DFT-PBE gives a (001)-oriented bcc tantalum surface (16.4 Å thick film) an electron work function of 3.82 eV. Experiment gives it a work function of 4.15 eV (single crystal, (001) face). PET-OMat-S (machine-learned potential) predicts that a (010)-oriented orthorhombic PdTiSi2 surface [Pmc2_1] (14.4 Å thick film) has a γ_surf of 1.28 J/m^2. DFT (LDA) predicts that trigonal Nb2Hf4CN5 [P-3m1] has a ΔH_f of -1.73 eV atom⁻¹. r2SCAN+D3(BJ) predicts that tetragonal PbCsBr2Cl [P4/mmm] (remark: doubtful: the cell and its end members may not have kept one structure) has an alloy formation enthalpy from the Pm-3m parent compounds CsPbCl3 and CsPbBr3 of 1.109 meV/atom.